compound & symmetry & system & functional & remark & result & expt. \\
\hline
Au$_{2}$Se & No. 164 & - & r²SCAN+rVV10 & - & volume 19.9 Å³/atom & - \\
As2TeSeBr2 & Pm & Pm order with 62% unlike pairs & r²SCAN+D3(BJ) & doubtful: it includes the strain energy of another functional's geometry & total energy minus that of the Pm configuration in which 46% of pairs are unlike 128.9 meV per atom & - \\
ScKSnS4 & Imma & - & DFT-PBEsol & - & lowest q = 0 optical phonon frequency ν$_{opt}$ (minus sign if imaginary) 54.57 cm-1 & - \\
CuKS & No. 63 & - & DFT-HSE06 & - & calculated smallest valence-to-conduction band gap at the same k-point 1.673 eV & - \\
Zr2TiCo3Cu6 & Fmmm & -1.6% biaxial strain in the (001) plane & GAM & - & DOS within ~0.4 eV of E$_{F}$ 0.390 states/eV per atom & - \\
CoNbSi$_{4}$Ti$_{2}$ & No. 47 & - & DFT-PBEsol & - & volume 13.6 Å³/atom & - \\
Ag$_{2}$AlF$_{6}$Na & No. 225 & P = 6 GPa & DFT (LDA) & doubtful & m$_{h}$* (harmonic average over directions) 3.140 m_0 & - \\
hexagonal GeSb$_{4}$Te$_{7}$ & No. 164 & [0001]–[1$\bar{1}$00] shear strain: +1.5% & DFT-HSE06 & - & calculated band-gap energy 0.54 eV & GeSb4Te7 (amorphous): optical gap 0.5 eV (film, optical transmission) \\